Q: What does r²SCAN give for Si-site C adjacent to a Na interstitial defect in low quartz (silica) (q = +1)?
A: The Q_O (Bader, single atom at r = 1.2 Å from the defect centre) is -1.41 e, the Q_O (Bader, single atom at r = 1.3 Å from the defect centre) is -1.40 e, the Q_O (Bader, single atom at r = 2.2 Å from the defect centre) is -1.40 e, the Q_O (Bader, single atom at r = 2.6 Å from the defect centre) is -1.40 e, the Q_Si (Bader, single atom at r = 2.6 Å from the defect centre) is 3.25 e and the Q_Si (Bader, single atom at r = 2.9 Å from the defect centre) is 3.26 e.

Task: estimate the r²SCAN result for O-site Se in m-hafnia (charge state +2, at the O site coordinated by 3 Hf at 2.04–2.14 Å).
Answer: Q_O (Bader, single atom at r = 4.2 Å from the defect centre) -1.33 e and Q_O (Bader, single atom at r = 4.3 Å from the defect centre) -1.33 e